Calculated properties

Crystal & Case & Functional & Remark & Result \\
\hline
H-covered Si0.5Ge0.5(001)-2×1, coherently strained to Si (−2.0% in-plane strain) & reaction H(g) + H* → H2(g) (abstraction by a radical) at a surface Si atom, 2.36 nm² cell & r²SCAN+rVV10 & one random arrangement of the alloy & ZPE contribution to the overall reaction energy, with reactants and products both at infinite separation 0.06 eV \\
Si(001)-2×1 with H background coverage around the reaction site and one Sb atom just beneath that site & reaction Cl* + H* → HCl(g) (recombinative desorption) at neighbouring atoms of two dimers in one row (Si-Cl and Si-H), 2.36 nm² cell & r²SCAN+rVV10 & its electronic state is in doubt & ZPE correction to the reaction energy, with separated products as the final state -0.07 eV \\